Simulation summary

| formula | system | theory | remark | result |
|---|---|---|---|---|
| (2×1) Si₀.₅Ge₀.₅(100) with one fluorine atom chemisorbed on each atom of the surface dimers | etch step (*Ge)(*Si)SiF2 + H(g) → (*Ge)SiHF2 + *Si• (H• breaking the Si-Si back bond; once the site has reacted with 1 F2), at a site with one Si that starts bonded to F at 1.59, F at 1.59, Si at 2.34 and Ge at 2.38 Å, whose 2.34 Å bond breaks, 1.22 nm² cell | r2SCAN+rVV10 | not checked against measurements; one random arrangement of the alloy | E_rxn (product minus isolated reactants) -1.36 eV |
| a shorted capacitor of wurtzite Al0.67Sc0.33N (0001) between Ti-ended TiN(111) electrodes | 8 cation planes thick, ordered alloy with zigzag chains of the rarer cation, rock-salt TiN strained to fit the film, abrupt single-domain model, with Al in place of all the outermost cations at its top interface, polarized toward the top interface | PBEsol on r2SCAN+rVV10 geometries | not checked against measurements; the electrode is strained by up to 5.6% | internal electric field along the film normal (positive along the polarization) 5.5 MV/cm |